First-principles data

- amorphous B₂₂C₇₃H₅ (at.%, 2.493 g/cm3): r²SCAN+rVV10 (remark: a learned potential made the glass) Young modulus 343 GPa, mean number of nearest neighbours 3.48, mean bond length ⟨d⟩ 1.529 Å, energy of formation from the elements 0.459 eV per atom, mean normal stress (positive in compression) 3.7 GPa
- amorphous Zn54Ge30W10Ga6 oxide: r²SCAN+rVV10 (remark: a learned potential made the glass) mass density ρm 5.229 g/cm³, Young modulus 70.7 GPa, average cation coordination 4.38, mean bond length ⟨d⟩ 1.902 Å, energy of formation from the elements -1.77 eV per atom
- amorphous 61SnO₂·27ZnO·12HfO₂: DFT-r2SCAN (remark: a learned potential made the glass) static relative permittivity 15.4
- amorphous 56.2Ta₂O₅·22.3Bi₂O₃·12.5WO₃·8.9ZrO₂: r²SCAN+rVV10 (remark: a learned potential made the glass) mass density ρm 7.696 g/cm³, Young modulus 74.1 GPa, average cation coordination 5.67, mean bond length ⟨d⟩ 2.054 Å, energy of formation from the elements -2.68 eV per atom
- amorphous 70ZnO·20WO₃·10MgO: r²SCAN with HSE06's shift (remark: a learned potential made the glass) optical constant n at 633 nm 2.013
- amorphous Si20Ge18S62: r²SCAN+D3 (remark: a learned potential made the glass) form. energy -0.481 eV per atom
- amorphous B₂₀C₁₂N₁₈H₅₀ (at.%, 1.810 g/cm3): DFT-r2SCAN (remark: a learned potential made the glass) static relative permittivity 4.69
- amorphous Si78B12Al10 oxide: r²SCAN+rVV10 (remark: a learned potential made the glass) mass density ρm 2.226 g/cm³, Young modulus 60.6 GPa, average cation coordination 3.89, mean bond length ⟨d⟩ 1.607 Å, energy of formation from the elements -2.93 eV per atom
- amorphous Si62Ta38 oxynitride with 40% N: a learned potential ρ_mass 4.818 g/cm³, total atom concentration 71.95 atoms/nm³, mean coordination of the cations 4.424
- amorphous Ag₁₀Ge₁₇Se₄₅S₂₈: r²SCAN+rVV10 (remark: a learned potential made the glass) mass density ρm 4.215 g/cm³, Young modulus 18.9 GPa, mean number of nearest neighbours 2.83, mean bond length ⟨d⟩ 2.408 Å, energy of formation from the elements -0.0809 eV per atom
- amorphous N55Si45 at 2.714 g/cm³: DFT-r2SCAN (remark: a learned potential made the glass) static relative permittivity 8.28
- amorphous C90B5N5 at 3.338 g/cm³: r²SCAN with HSE06's shift (remark: a learned potential made the glass; this method failed a lab check: refractive index) optical constant n at 633 nm 2.616
- amorphous Ge₅Te₆₁Se₃₄: r²SCAN+rVV10 (remark: a learned potential made the glass) mass density ρm 5.298 g/cm³, Young modulus 16.8 GPa, mean number of nearest neighbours 2.25, mean bond length ⟨d⟩ 2.654 Å, energy of formation from the elements 0.0645 eV per atom
- amorphous 52SiO₂·25.4Al₂O₃·22.6MgO: DFT-r2SCAN (remark: a learned potential made the glass) form. energy -2.99 eV per atom
- amorphous 80Ta₂O₅·12Al₂O₃·8Nb₂O₅: DFT-r2SCAN (remark: a learned potential made the glass) static relative permittivity 17.0
- amorphous 71SiO₂·19.4P₂O₅·9.7K₂O: r²SCAN with HSE06's shift (remark: a learned potential made the glass) calculated Tauc optical gap 7.26 eV, optical constant n at 633 nm 1.470
- amorphous Si₆₅C₈N₂₇ (2.417 g/cm3): DFT-r2SCAN (remark: a learned potential made the glass) static relative permittivity 13.4
- amorphous 43.4ZnO·31.7GeO₂·19WO₃·5.8In₂O₃: DFT-r2SCAN (remark: a learned potential made the glass) static relative permittivity 10.7
- amorphous 70.1SiO₂·19.5Na₂O·10.4B₂O₃: r²SCAN with HSE06's shift (remark: a learned potential made the glass) calculated Tauc optical gap 6.11 eV, optical constant n at 633 nm 1.479
- amorphous Si₄₀N₃₅H₂₅ (at.%, 2.355 g/cm3): DFT-r2SCAN (remark: a learned potential made the glass) static relative permittivity 7.52
- amorphous 35.1Ta₂O₅·64.9PbO: r²SCAN with HSE06's shift (remark: a learned potential made the glass) calculated Tauc optical gap 3.91 eV, optical constant n at 633 nm 2.192
- amorphous Si₀.₉₁Al₀.₀₉O₁.₃₇₄N₀.₃₈₇: r²SCAN with HSE06's shift (remark: a learned potential made the glass) calculated Tauc optical gap 5.77 eV, optical constant n at 633 nm 1.606
- amorphous 63ZnO·20WO₃·17SiO₂: r²SCAN with HSE06's shift (remark: a learned potential made the glass) calculated Tauc optical gap 4.12 eV, optical constant n at 633 nm 1.871
- amorphous Sb₆₀Te₁₀S₃₀: r²SCAN with HSE06's shift (remark: a learned potential made the glass; this method failed a lab check: Tauc gap, between like materials) calculated Tauc optical gap 0.594 eV
- amorphous Ge₁₈S₈₂: DFT-HSE06 (remark: a learned potential made the glass) calculated bandgap energy with band tails omitted 3.22 eV
- amorphous Si₀.₆₆B₀.₃₄O₀.₈₅₉N₀.₆₄₈: r²SCAN with HSE06's shift (remark: a learned potential made the glass) calculated Tauc optical gap 5.24 eV, optical constant n at 633 nm 1.710
- amorphous Ge13Se55Te32: DFT-r2SCAN (remark: a learned potential made the glass) static relative permittivity 15.5
- amorphous In₂₀Ge₃₀As₁₂Te₃₈: r²SCAN with HSE06's shift (remark: a learned potential made the glass) optical constant n at 1550 nm 4.773
- amorphous Fe₆₆B₃₄: DFT-r2SCAN (remark: a learned potential made the glass) mass density ρm 7.085 g/cm³, mean number of nearest neighbours 12.0, mean bond length ⟨d⟩ 2.388 Å, energy of formation from the elements -0.0525 eV per atom
- amorphous Hf₀.₆₂Al₀.₃₈O₀.₇₂₄N₀.₇₂₄: DFT-r2SCAN (remark: a learned potential made the glass) static relative permittivity 19.4
- amorphous 53.7Ta₂O₅·31.5Al₂O₃·14.8SiO₂: DFT-r2SCAN (remark: a learned potential made the glass) static relative permittivity 12.0
- amorphous Si₀.₉₁Al₀.₀₉O₀.₈₂N₀.₇₅₇: DFT-r2SCAN (remark: a learned potential made the glass) static relative permittivity 6.23